DFT results

Task: estimate the r²SCAN+rVV10 with HSE06 band edges result for Be on Al's site in GaAlSb2 (P-4m2) (an ordered alloy) (remark: this method missed its lab check).
Answer: maximum stable charge state, q_max 0.00 e and lowest stable charge state -1 e

Q: What does r²SCAN give for the recoil ejection of O from the surface of bare bixbyite Y2O3(111) (O bonded to 4 Y atoms of the slab and 1.36 Å lower than the highest atom, initial velocity along the outward normal, 1.94 nm² supercell, T = 0 K) (remark: not checked against measurements)?
A: The neutral O removal energy at frozen geometry is 9.51 eV.

Task: estimate the r²SCAN+rVV10//rev-vdW-DF2 result for NiCp(NO) adsorbed on Ni-terminated δ-Ni2Si(100) (axes b < a < c) precovered with 5.7 CH3 per nm² (1.05 nm² cell) (remark: the same calculation in rev-vdW-DF2 missed its lab check on clean surfaces; the layer rearranges into a higher form than its reference, and a lower one may exist; an adsorbate's ring lies on the surface, and has nearly left its metal; it binds differently on the clean surface).
Answer: change in E_ads with respect to the pristine surface (positive = less strongly bound) 1.51 eV

Task: estimate the HSE06 on r²SCAN geometries result for an O atom (bonded to 1 In and 2 Ga at 1.84 to 2.16 Å) in amorphous In-Ga-O with In:Ga = 1:5 (defect-free, melt-quenched sample 5) (remark: such values missed their lab check; a learned potential made the glass).
Answer: electric quadrupole coupling constant C_Q of the O-17 nucleus 6.49 MHz